1. amorphous phase of Y2Si2O7, reaction Y-O + H2O → Y-OH + H-O of one molecule with one Y-O bond, at one 2.31 Å bond picked as typical, with the attacked Y bonded to 7 O, and the leaving O to 1 Si and 2 Y at angles of 87° and 127° to the bond: r2SCAN+rVV10 (remark: a learned potential made the glass; other bonds change too) ΔE_ZPE (free gas + empty glass → pre-reactive complex) 0.11 eV
2. porous organosilicate glass (SiCOH) with two methyl groups to three Si (modelled as Si27C18O45H54), reaction Si-O + HBr → Si-Br + H-O of one molecule with one Si-O bond, at one 1.64 Å bond picked for a low transition state, with the attacked Si bonded to 3 O and 1 C, and the leaving O to 2 Si at an angle of 128° to the bond: r2SCAN+rVV10 (remark: the glass is a bond-switching model) ΔE_ZPE (free gas + empty glass → pre-reactive complex) 0.04 eV, reaction-energy zero-point correction ΔZPE (free gas and pristine glass as reference) 0.12 eV
3. amorphous phase of Si3N4, reaction Si-N + NH3 → Si-NH2 + H-N of one molecule with one Si-N bond, at one 1.84 Å bond picked as typical, with the attacked Si bonded to 4 N, and the leaving N to 3 Si at angles of 102° and 118° to the bond: r2SCAN+rVV10 (remark: a learned potential made the glass; other bonds change too; the molecule is no longer intact at the start) ΔE_ZPE (free gas + empty glass → pre-reactive complex) 0.21 eV
4. Si-rich hydrogenated amorphous silicon nitride (a-SiN:H, 13 at.% H, Si52N56H16 supercell), reaction Si-N + H2O → Si-OH + H-N of one molecule with one Si-N bond, at one 1.81 Å bond picked for a low product, with the attacked Si bonded to 1 H, 2 N and 1 Si, and the leaving N to 3 Si at angles of 107° and 133° to the bond: r2SCAN+rVV10 (remark: the glass is a bond-switching model; includes a lasting rearrangement of the glass) ΔE_ZPE (free gas + empty glass → pre-reactive complex) 0.06 eV, ZPE correction to the barrier measured from the separated reactants (free gas and empty glass) -0.01 eV, reaction-energy zero-point correction ΔZPE (free gas and pristine glass as reference) 0.10 eV
5. a-SiN:H with 20 at.% H (Si44N62H26 model), reaction Si-H + HBr → Si-Br + H2 of one molecule with one Si-H bond, at one 1.48 Å bond picked for a low transition state, with the attacked Si bonded to H at 1.48, N at 1.72, N at 1.73 and N at 1.75 Å, and the leaving H to 1 Si: r2SCAN+rVV10 (remark: the glass is a bond-switching model) ΔE_ZPE (free gas + empty glass → pre-reactive complex) 0.05 eV, ZPE correction to the barrier measured from the separated reactants (free gas and empty glass) -0.01 eV, ZPVE correction to the reaction energy (free molecule and guest-free glass as reactants, by-product released to the gas phase) -0.10 eV
6. amorphous phase of Nb2O5, reaction Nb-O + H2O → Nb-OH + H-O of one molecule with one Nb-O bond, at one 1.86 Å bond picked for a low transition state and for a low product, with the attacked Nb bonded to 5 O, and the leaving O to 2 Nb at an angle of 110° to the bond: r2SCAN+rVV10 (remark: a learned potential made the glass; other bonds change too; counted from a lower form of the glass) ΔE_ZPE (free gas + empty glass → pre-reactive complex) 0.10 eV
7. a-SiO2 (1 OH per 6 Si, Si36O75H6 supercell), reaction Si-OH + HCl → Si-Cl + H2O of one molecule with one Si-OH bond, at one 1.62 Å bond picked for a low transition state, with the attacked Si bonded to 4 O, and the leaving O to 1 H and 1 Si at an angle of 118° to the bond: r2SCAN+rVV10 (remark: the glass is a bond-switching model) ΔE_ZPE (free gas + empty glass → pre-reactive complex) 0.06 eV, ZPVE correction to the reaction energy (free molecule and guest-free glass as reactants, by-product released to the gas phase) 0.05 eV
8. hydrogenated amorphous silicon carbonitride (SiCN:H) with 39% H (modelled as Si36N22C28H54), reaction Si-H + HF → Si-F + H2 of one molecule with one Si-H bond, at one 1.5 Å bond picked for a low product, with the attacked Si bonded to 1 H, 2 N and 1 C, and the leaving H to 1 Si: r2SCAN+rVV10 (remark: the glass is a bond-switching model) ΔE_ZPE (free gas + empty glass → pre-reactive complex) 0.05 eV, ZPE correction to the barrier measured from the separated reactants (free gas and empty glass) -0.02 eV, ZPVE correction to the reaction energy (free molecule and guest-free glass as reactants, by-product released to the gas phase) -0.14 eV
9. amorphous phase of ZrSiO4, reaction Zr-O + H2O → Zr-OH + H-O of one molecule with one Zr-O bond, at one 1.99 Å bond picked as typical, with the attacked Zr bonded to 8 O, and the leaving O to 1 Si and 1 Zr at an angle of 160° to the bond: r2SCAN+rVV10 (remark: a learned potential made the glass; other bonds change too) ΔE_ZPE (free gas + empty glass → pre-reactive complex) 0.12 eV
10. a-SiCN:H with 21 at.% H (modeled as Si46N32C26H28), reaction Si-H + NH3 → Si-NH2 + H2 of one molecule with one Si-H bond, at one 1.49 Å bond picked as typical, with the attacked Si bonded to 1 H, 1 N and 2 C, and the leaving H to 1 Si: r2SCAN+rVV10 (remark: the glass is a bond-switching model; other bonds change too; this glass's gap and easiest reactions may be those of defects) ΔE_ZPE (free gas + empty glass → pre-reactive complex) 0.12 eV, ZPVE correction to the reaction energy (free molecule and guest-free glass as reactants, by-product released to the gas phase) -0.17 eV
11. amorphous SiOCN with 11% H (modelled as Si40O40N18C10H14), reaction Si-C + HF → Si-F + H-C of one molecule with one Si-C bond, at one 1.86 Å bond picked as typical, with the attacked Si bonded to 2 O, 1 N and 1 C, and the leaving C to 2 H and 2 Si at angles of 109°, 110° and 112° to the bond: r2SCAN+rVV10 (remark: the glass is a bond-switching model) ΔE_ZPE (free gas + empty glass → pre-reactive complex) 0.09 eV, ZPE correction to the barrier measured from the separated reactants (free gas and empty glass) -0.02 eV, reaction-energy zero-point correction ΔZPE (free gas and pristine glass as reference) 0.14 eV
12. amorphous phase of GeS2, reaction Ge-S + HF → Ge-F + H-S of one molecule with one Ge-S bond, at one 2.23 Å bond picked as typical, with the attacked Ge bonded to 4 S, and the leaving S to 2 Ge at an angle of 109° to the bond: r2SCAN+rVV10 (remark: a learned potential made the glass) ΔE_ZPE (free gas + empty glass → pre-reactive complex) 0.06 eV, ZPE correction to the barrier measured from the separated reactants (free gas and empty glass) -0.05 eV, reaction-energy zero-point correction ΔZPE (free gas and pristine glass as reference) 0.03 eV
13. amorphous phase of Si2N2O, reaction Si-N + HBr → Si-Br + H-N of one molecule with one Si-N bond, at one 1.72 Å bond picked for a low transition state, with the attacked Si bonded to 1 O and 3 N, and the leaving N to 3 Si at angles of 87° and 122° to the bond: r2SCAN+rVV10 (remark: a learned potential made the glass) ΔE_ZPE (free gas + empty glass → pre-reactive complex) 0.08 eV
14. SiBCN (amorphous, 8 at% H, model formula Si28B24N54C8H10), reaction B-N + HF → B-F + H-N of one molecule with one B-N bond, at one 1.46 Å bond picked as typical, with the attacked B bonded to 3 N, and the leaving N to 1 B and 2 Si at angles of 81° and 83° to the bond: r2SCAN+rVV10 (remark: the glass is a bond-switching model; this glass's gap and easiest reactions may be those of defects) ΔE_ZPE (free gas + empty glass → pre-reactive complex) 0.07 eV
15. amorphous SiO2, reaction Si-O + H2S → Si-SH + H-O of one molecule with one Si-O bond, at one 1.62 Å bond picked as typical, with the attacked Si bonded to 4 O, and the leaving O to 2 Si at an angle of 128° to the bond: r2SCAN+rVV10 (remark: a learned potential made the glass) ΔE_ZPE (free gas + empty glass → pre-reactive complex) 0.11 eV, ZPE correction to the barrier measured from the separated reactants (free gas and empty glass) 0.01 eV, reaction-energy zero-point correction ΔZPE (free gas and pristine glass as reference) 0.16 eV
16. hydrogenated amorphous silicon carbide (SiC:H) with 42% H (modelled as Si40C44H60), reaction Si-C + H2O → Si-OH + H-C of one molecule with one Si-C bond, at one 1.9 Å bond picked for a low transition state, with the attacked Si bonded to 4 C, and the leaving C to 4 Si at angles of 86°, 121° and 122° to the bond: r2SCAN+rVV10 (remark: the glass is a bond-switching model) ΔE_ZPE (free gas + empty glass → pre-reactive complex) 0.07 eV, ZPE correction to the barrier measured from the separated reactants (free gas and empty glass) -0.05 eV, reaction-energy zero-point correction ΔZPE (free gas and pristine glass as reference) 0.10 eV